Simulation summary

Q: What does r2SCAN+rVV10 give for La4Se3Zn [I4/mmm]?
A: The mean atomic volume is 29 A^3/atom.

Q: What does r2SCAN give for the (01-11) surface of Sc4V2O9 [P-3c1] (remark: may be polar)?
A: The surface energy γ is 1.6 J/m².

Task: estimate the HSE06 result for orthorhombic GaLaO3 (remark: without LO-TO splitting).
Answer: maximum zone-center phonon frequency (no LO-TO splitting) 709 cm^-1

Task: estimate the r2SCAN result for Nb8Os [I4/mmm] (remark: 63% if the elements aren't told apart).
Answer: fraction of the Wulff shape covered by the predominant {hkl} family 40 %

Q: What does r2SCAN give for a (102)-oriented surface of chalcopyrite GeMgP2?
A: The adsorption energy of the undissociated H2 molecule with the r²SCAN meta-GGA is -0.13 eV.

Q: What does r2SCAN+D4 give for ScSbSe3 [P21/m]?
A: The incompressibility is 31 GPa.

Task: estimate the r2SCAN result for Ag2CuPS4 [Pmn21].
Answer: ΔE_f -0.3 eV atom⁻¹

Task: estimate the HSE06 result for ordered Cd0.2Zn0.8Te [P3m1].
Answer: calculated minimum direct band gap 1.81 eV and calculated band gap in the presence of spin-orbit coupling 1.50 eV

Task: estimate the derived from HSE06, and from the study of doping limits (r2SCAN, against HSE06's band edges) result for Cu2S4SnZn [I-4].
Answer: doping-limit window width 0.64 eV

Task: estimate the r2SCAN+rVV10 result for a (11-20)-oriented surface of NiAs-type BiPt.
Answer: electron work function 4.4 eV

Q: What does r2SCAN+rVV10 give for suredaite (PbS3Sn)?
A: The ΔE_f is -0.6 eV atom⁻¹.

Task: estimate the r2SCAN+rVV10 result for a (20-1)-oriented surface of PSe [P21/c].
Answer: surface energy γ 0.1 J/m²

Q: What does the study of doping limits (r2SCAN+rVV10, against HSE06's band edges) give for Bi2PbS4 [R-3m]?
A: The n-type Fermi-level pinning position below the conduction band edge is 0.13 eV and the p-type doping limit above the VBM is 0.55 eV.

Q: What does r2SCAN give for InSe2Y [R-3m]?
A: The volumetric mass density is 5.25 g/cc, the ΔE vs. competing phases is 37 meV/atom and the E_coh per atom is 4.40 eV atom⁻¹.

Q: What does r2SCAN give for a (10-1)-oriented surface of β-Ca2O4Si [P21/c]?
A: The surface energy γ is 0.9 J/m².

Q: What does r2SCAN give for Sc6Co5Ru [Immm]?
A: The mean atomic volume is 16 A^3/atom.

Q: What does G0W0 with the Wannier-Mott model (from r2SCAN) give for Ba2BiInS5 [Cmc21] (remark: with the binding by the Wannier-Mott model)?
A: The lowest direct exciton energy (G0W0+BSE) is 2.98 eV.

Task: estimate the r2SCAN result for Au8In2Al [Immm].
Answer: mean atomic volume 19 A^3/atom

Q: What does r2SCAN+rVV10 give for podlesnoite (BaC2Ca2F2O6)?
A: The magnetic moment is 0.0 Bohr magnetons per atom.

Task: estimate the r2SCAN result for the (211) surface of Ba2Sb2O7 [Imma].
Answer: surface energy γ 1.1 J/m²

Task: estimate the PBEsol result for NZnZr2 [Cmcm].
Answer: magnetic moment 0.0 Bohr magnetons per atom

Task: estimate the r2SCAN result for a (010)-oriented surface of Cu2S2Se2SiZn [Pc].
Answer: ionisation energy 5.3 eV

Q: What does r2SCAN give for PdSi2Y3 [Pnma]?
A: The minimum anti-site pair energy is 0.90 eV.

Task: estimate the r2SCAN+rVV10 result for the (31-2) surface of Ag5Cd3 [C2/m].
Answer: electron work function 4.5 eV

Q: What does r2SCAN+rVV10, averaged at 300 K give for Ge3P4 [P-43m]?
A: The direction-averaged hole mass is 0.38 m_0.

Q: What does band alignment in G0W0 (on r2SCAN's bands) give for a (100)-oriented surface of zircon GeO4Th (against: GaAs)?
A: The G0W0 conduction band offset relative to GaAs is 2.03 eV, the G0W0 hole injection barrier from GaAs is 3.23 eV and the G0W0 limiting barrier height from GaAs is 2.03 eV.

Q: What does r2SCAN give for a dilute Ge solute in Co15GeB16 [Cm] (remark: with the Ge on B)?
A: The dopant solution energy is 2.75 eV, the dissolution energy per dopant atom at saturation is 2.96 eV, the volume change per dopant atom is 10.2 Å³ and the binding energy E_bind between a dopant atom and a vacancy is 1.28 eV.

Task: estimate the r2SCAN result for argyrodite-type Ag7AsS6.
Answer: electron density-of-states effective mass 0.28 m_0, m*_DOS,h 7.98 m_0, minimum energy separation to the next conduction band for states near the CBM 0.60 eV, electron effective mass in the lightest direction 0.31 m_0, effective electron mass m_n* in the direction of largest mass 0.31 m_0 and energy of the lowest opposite-spin conduction state above the conduction band minimum 0.00 eV

Task: estimate the r2SCAN result for the (111) surface of Ti4Cu2O [Fd-3m] (remark: on the Ti side of (111), next to Ti).
Answer: r2SCAN H2* dissociation barrier 0.02 eV, r²SCAN co-adsorption energy of adjacent H2 fragments -2.32 eV and r2SCAN transition-state energy for H2 dissociation -0.58 eV

Task: estimate the RPBE result for a (103)-oriented surface of BaCu2Mg5 [Immm].
Answer: DFT (RPBE) adsorption energy for H* -0.29 eV

Task: estimate the HSE06 result for Pb7In16ZrO40 [Fmm2].
Answer: calculated E_g 1.8 eV

Q: What does HSE06 give for Cu2GeSTe3Zn [Cm]?
A: The calculated minimum direct band gap is 0.72 eV, the calculated band gap in the presence of spin-orbit coupling is 0.49 eV, the volumetric mass density is 5.62 g/cc and the ΔE vs. competing phases is 43 meV/atom.